Calculated properties

crystal; case; method; remark; result
the gas-phase ligand exchange RhCl3 + Al(N(CH3)2)3 → Rh(N(CH3)2)Cl2 + Al(N(CH3)2)2Cl; -; ωB97X-D3(BJ); a ground state's spin is unsure; "length of the first reactant's rhodium–chlorine bond undergoing reaction 2.16 angstrom; first-reactant Mayer bond order for the Rh–Cl bond that undergoes reaction 1.09; Hirshfeld stockholder charge of the first reactant's rhodium atom 0.47 e"
the reactant complex of the gas-phase insertion RhCl(PF3)2 + SiCl2 → Rh(SiCl3)(PF3)2; singlet; ωB97X-D3(BJ); -; "r_Rh–Cl (bond cleaved in the reaction) 2.41 angstrom; MBO of the Rh–Cl bond that breaks in the reaction 0.49; Rh-Si bond distance (bond that forms during the reaction) 3.18 angstrom; Mayer bond order of the new Rh–Si bond made by the reaction 0.04; Si-Cl bond distance (bond that forms during the reaction) 2.31 angstrom; Mayer bond order of the new Si–Cl bond made by the reaction 0.70"
homogeneous gas reaction in which RhCl(PF3)2 and Al(C2H5)3 swap ligands to yield Rh(C2H5)(PF3)2 and Al(C2H5)2Cl; -; ωB97X-D3(BJ); -; "length of the first reactant's rhodium–chlorine bond undergoing reaction 2.26 angstrom; first-reactant Mayer bond order for the Rh–Cl bond that undergoes reaction 0.86; Hirshfeld stockholder charge of the first reactant's rhodium atom 0.13 e; internuclear distance of the reacting Al–C bond in the second reactant 1.96 angstrom; Mayer bond order in reactant 2 of the Al–C bond involved in the reaction 1.03; charge on the aluminum centre in the second reactant by Hirshfeld partitioning 0.57 e"
gas-phase abstraction TS connecting the reactants RhCl(CO)2 + GeH3 to the products Rh(CO)2 + GeH3Cl; on the doublet potential energy surface; ωB97X-D3(BJ); -; "Rh-Cl distance (breaking bond) 2.37 angstrom; Rh–Cl Mayer BO (bond being broken) 0.50; forming Ge–Cl bond length 2.40 angstrom; Mayer bond order of the forming Ge-Cl bond 0.59"
transition state for the gas-phase silylation reaction RhCl(PF3)2 + SiHCl3 → Rh(SiCl3)(PF3)2 + HCl; step 1 of the 2-step singlet mechanism; ωB97X-D3(BJ); -; "r_Rh–Cl (bond cleaved in the reaction) 2.31 angstrom; MBO of the Rh–Cl bond that breaks in the reaction 0.79; r_H–Si (bond cleaved in the reaction) 2.04 angstrom; MBO of the H–Si bond that breaks in the reaction 0.25; Rh-Si bond distance (bond that forms during the reaction) 2.30 angstrom; Mayer bond order of the new Rh–Si bond made by the reaction 0.82"